Simulation summary

Crystal; Space group; Theory; Minimum gold–zinc bond distance d_min [Å]; NN Au–Au separation [Å]; Minimum strontium–gold bond distance d_min [Å]; Minimum strontium–zinc bond distance d_min [Å]
Au5Sr5Zn2; No. 12; r2SCAN; 2.60; 2.99; 3.22; 3.28